Q: What does r²SCAN give for a (010)-oriented La<sub>2</sub>PdNiCu surface (P2<sub>1</sub>/m, No. 11) (8.3-Å-thick slab)?
A: The mean density of states in a window of roughly ±0.2 eV centred on E<sub>F</sub> is 0.728 states/eV per atom.

Task: estimate the GGA-PBEsol result for a (110)-oriented TiTa<sub>4</sub>Mo<sub>5</sub> surface (P4/mmm, No. 123) (9.0-Å-thick slab).
Answer: electron work function 4.69 eV

Q: What does TM give for TaNi<sub>2</sub>P<sub>2</sub> (P-3m1, No. 164)?
A: The mean density of states in a window of roughly ±0.2 eV centred on E<sub>F</sub> is 0.548 states/eV per atom.

Q: What does GGA-PBEsol give for a (100)-oriented SrPtGa<sub>3</sub> surface (I4mm, No. 107) (6.5-Å-thick slab)?
A: The E<sub>surf</sub> is 1.02 J/m2.

Task: estimate the HSE result for CrAlB (P2/m, No. 10).
Answer: volume 11.3 A^3/atom

Q: What does GGA-PBEsol give for a (111)-oriented L12 PtNi<sub>3</sub> surface (Pm-3m, No. 221) (4.2-Å-thick slab)?
A: The magnetization M is 0.64 μ_B/atom.

Q: What does r²SCAN give for B on the Hg site in cubic mercury telluride (F-43m, No. 216) (1 out of 16)?
A: The unit-cell parameter a is 6.510 angstrom, the avg. dopant–NN distance (4 neighbors) is 2.342 angstrom and the relative change in volume per atom is -2.913 %.

Task: estimate the GGA-PBEsol result for a (010)-oriented double perovskite In<sub>2</sub>MnNiO<sub>6</sub> surface (8.0-Å-thick slab).
Answer: EA 5.19 eV

Q: What does HSE give for a (100)-oriented HfPtPd<sub>2</sub> surface (I4/mmm, No. 139) (9.9-Å-thick slab) (remark: doubtful: it includes the strain energy of another functional's geometry)?
A: The E<sub>surf</sub> is 1.97 J/m2.

Q: What does r²SCAN give for MgZrPtAg (F-43m, No. 216)?
A: The mean density of states in a window of roughly ±0.2 eV centred on E<sub>F</sub> is 0.646 states/eV per atom and the ⟨v<sub>F</sub>⟩ is 4.496 10⁵ m/s.

Q: What does PBEsol+DMFT give for a neutral Ni vacancy (site 1 of 3) in Ca2Ni4InSb3 (P-4m2) (30-atom cell)?
A: The long-time d-shell moment in the paramagnet (maximum over sites) is 0.095 μ_B and the maximum short-time (τ = 0) d-shell moment is 0.962 μ_B.

Q: What does TASK give for a sheet of TiSn3S8 (P2/m) (2 layers)?
A: The EA is 5.72 eV.